Hf5TiFe4Ni2 (I4/mmm)
functional: AM05
density of states within about 0.4 eV of the Fermi level: 0.783 states/eV per atom